compound  space group  system  functional  remark  result
zirconium nitride  Fm-3m, #225  randomly distributed substitutional C on N sites, 12% of N sites, equivalent to 5.8 per 100 total lattice sites, no thermal vibrations, isotropic average  LDA + Kubo-Greenwood on PBEsol geometries  not checked against measurements  ρ_res 3.3 μΩ·cm; residual electrical resistivity normalized by defect concentration 0.57 μΩ cm per % of sites
titanium disilicide  Cmcm, #63  antisite mixing between the sublattices, long-range order parameter S = 0.91, with 1 fully ordered and 0 fully disordered, static lattice, directionally averaged  LDA + Kubo-Greenwood on PBEsol geometries  not checked against measurements  ρ_res 138 μΩ·cm
TiSi  Pnma  randomly placed Ti vacancies, 6.2 per 100 lattice sites, or 12% of the Ti sites, atoms at rest, averaged over directions  r2SCAN + Kubo-Greenwood on PBEsol geometries  not checked against measurements; may be somewhat high, as the method gives the perfect crystal a resistivity too; the host has few or slow carriers, so it may be off severalfold  ρ_res 182 μΩ·cm; residual electrical resistivity normalized by defect concentration 29 μΩ cm per % of sites
non-crystalline Ru20Si80  -  quenched from the melt, no thermal motion  PBEsol + Kubo-Greenwood  the same calculation in r2SCAN missed its lab check on glasses; the true value may be far higher, owing to localization; such Si-rich glasses come out far too low; not fully relaxed; a learned potential made the glass  residual dc resistivity 329 μΩ·cm
tungsten disilicide  I4/mmm, #139  oxygen atoms inserted at random interstitial positions, 5.8 defects per 100 lattice sites, static lattice, directionally averaged  PBEsol + Kubo-Greenwood  not checked against measurements; over 15% unsure, as the sampled cells differ; the extrapolation to zero broadening is over 20% unsure; the cells have too few levels near the Fermi level for a sure extrapolation; the host has few or slow carriers, so it may be off severalfold  ρ_res 250 μΩ·cm; residual electrical resistivity normalized by defect concentration 43 μΩ cm per % of sites
copper dialuminide  I4/mcm, #140  antisite mixing between the sublattices, long-range order parameter S = 0.89, with 1 fully ordered and 0 fully disordered, static lattice, directionally averaged  r2SCAN + Kubo-Greenwood on PBEsol geometries  not checked against measurements  ρ_res 8.0 μΩ·cm
rhodium aluminide  Pm-3m, #221  antisite mixing between the sublattices, long-range order parameter S = 0.51, with 1 fully ordered and 0 fully disordered, static lattice, directionally averaged  PBEsol + Kubo-Greenwood  not checked against measurements; the lattice partly rebuilt itself on relaxing; a cell changed shape, which a film might not allow; not fully relaxed  ρ_res 165 μΩ·cm
non-crystalline CuAl  -  quenched from the melt, no thermal motion  LDA + Kubo-Greenwood on PBEsol geometries  the same calculation in r2SCAN missed its lab check on glasses; a learned potential made the glass  residual dc resistivity 64.5 μΩ·cm
platinum silicide  Pnma, #62  randomly distributed substitutional Si on Pt sites, 12% of Pt sites, equivalent to 6.0 per 100 total lattice sites, no thermal vibrations, isotropic average  r2SCAN + Kubo-Greenwood on PBEsol geometries  not checked against measurements; the perfect host distorts too; part may come from the host's own distortion; many defects may have changed form on relaxing  ρ_res 162 μΩ·cm; residual electrical resistivity normalized by defect concentration 27 μΩ cm per % of sites
nickel disilicide  Fm-3m, #225  randomly distributed substitutional Si on Ni sites, 17% of Ni sites, equivalent to 5.8 per 100 total lattice sites, no thermal vibrations, isotropic average  PBEsol + Kubo-Greenwood  not checked against measurements; a cell changed shape, which a film might not allow  ρ_res 73.1 μΩ·cm; residual electrical resistivity normalized by defect concentration 13 μΩ cm per % of sites
non-crystalline W36Si54N10  -  quenched from the melt, no thermal motion  LDA + Kubo-Greenwood on PBEsol geometries  the same calculation in r2SCAN missed its lab check on glasses; the true value may be far higher, owing to localization; such Si-rich glasses come out far too low; a learned potential made the glass  residual dc resistivity 279 μΩ·cm
non-crystalline W65O35  -  quenched from the melt, no thermal motion  r2SCAN + Kubo-Greenwood on PBEsol geometries  this method missed its lab check on glasses; its elements have begun to separate, so it may depend on the cell's size; not fully relaxed; a learned potential made the glass  residual dc resistivity 257 μΩ·cm
scandium trialuminide  Pm-3m, #221  randomly distributed substitutional Sc on Al sites, 8% of Al sites, equivalent to 5.8 per 100 total lattice sites, no thermal vibrations, isotropic average  PBEsol + Kubo-Greenwood  not checked against measurements  ρ_res 87.6 μΩ·cm; residual electrical resistivity normalized by defect concentration 15 μΩ cm per % of sites
trichromium silicide  Pm-3n, #223  randomly distributed substitutional Cr on Si sites, 25% of Si sites, equivalent to 6.2 per 100 total lattice sites, no thermal vibrations, isotropic average  LDA + Kubo-Greenwood on PBEsol geometries  not checked against measurements  ρ_res 75.3 μΩ·cm; residual electrical resistivity normalized by defect concentration 12 μΩ cm per % of sites
scandium monosilicide  Cmcm, #63  randomly distributed substitutional Sc on Si sites, 12% of Si sites, equivalent to 6.2 per 100 total lattice sites, no thermal vibrations, isotropic average  PBEsol + Kubo-Greenwood  not checked against measurements  ρ_res 159 μΩ·cm; residual electrical resistivity normalized by defect concentration 25 μΩ cm per % of sites
cobalt disilicide  Fm-3m, #225  oxygen atoms inserted at random interstitial positions, 12.1 defects per 100 lattice sites, static lattice, directionally averaged  r2SCAN + Kubo-Greenwood on PBEsol geometries  not checked against measurements  ρ_res 197 μΩ·cm; residual electrical resistivity normalized by defect concentration 16 μΩ cm per % of sites